We ran DFT-r2SCAN on an O atom (bonded to 1 In, 1 Ga and 1 Zn; 2.87 Å from the defect) at interstitial H (charge +1; as a hydroxyl; nearest metals In at 2.4 Å, Zn at 2.5 Å, Zn at 2.6 Å, In at 2.6 Å and Ga at 2.7 Å) in amorphous InGaZnO4 (remark: such values missed their lab check; a learned potential made the glass) and found that its nuclear quadrupole coupling constant C_Q of ¹⁷O is 5.37 MHz and its quadrupolar asymmetry is 0.11.